Calculated properties

We ran hybrid DFT (HSE06) on the (100) surface of Fe5 Sn1 (C2/m, monoclinic) (14.3 Å film) (remark: doubtful: it includes the strain energy of another functional's geometry) and found that its surface formation energy is 1.89 J/m2.